Simulation summary

[DFT (PBEsol)] GeSi5C6 (P-4m2), on the lattice of SnSi5C6: shear modulus (Hill average) = 169.5 GPa, Young's modulus (Hill average) = 383.7 GPa, elastic constant C11 = 430.1 GPa, elastic constant C12 = 0.44 GPa, elastic constant C13 = 91.39 GPa
[HISS] C2HfMo3N2 (C2/m): volume = 10.5 Å³ per atom
[PBEsol+D3(BJ)] CaZnOS (P63mc): formation energy = -2.09 eV per atom
[MN12-SX] Pt4S7Se3Zr (P3m1): calculated band gap = 0.41 eV
[SG4] La3Ag2NiSn3 (P-62m): volume = 23.8 Å³ per atom
[DFT (PBEsol)] CuPd12Sn3 (P4/mmm) (remark: doubtful: the average over energy may be far from the value at the Fermi level itself, and can even change the other way): density of states within about 0.4 eV of the Fermi level = 0.718 states/eV per atom
[mBJ+SOC] F3HgTl (Pm-3m) (remark: doubtful): hole mass (harmonic mean over directions) = 0.948 m_e
[hybrid DFT (HSE06)] GdScCu4 (Pmna) (remark: doubtful: it includes the strain energy of another functional's geometry): formation energy = -0.16 eV per atom
[DFT (PBEsol)] CuS2Sr (P4/mmm): formation energy = -1.09 eV per atom
[PBEsol+D3(BJ)] CdO8S2Sr (R-3), fixed SrMgS2O8 cell: electron effective mass = 0.59 electron masses
[DFT (PBEsol)] WCr10 (C2/m): volume = 11.6 Å³ per atom
[PET-OMat-S (machine-learned potential)] Al10Cu2MoW3 (P4/mmm), biaxially strained by +1% in the (001) plane: energy relative to the unstrained cell = 3.178 meV/atom, mean in-plane stress, positive in tension = 3.384 GPa
[SevenNet-l3i5+D3(BJ) (machine-learned potential)] N2OScTa (P4mm): volume = 13.9 Å³ per atom
[DFT (r2SCAN)] InMn5 (Cmmm) (remark: doubtful: it relaxed to a cell whose proportions differ from the given one's by over 8%): magnetic moment = 3.10 μB per atom
[MACE-MPA-0 (machine-learned potential)] CsNa2Bi (Fm-3m): formation energy = -0.34 eV per atom
[PBE0] ThCr2Si2-type BaCu2S2, under +3.6% shear between [001] and [100]: calculated smallest direct gap = 1.543 eV; vs expt.: unstrained BaCu2S2 (α, Pnma): band gap = 2.3 eV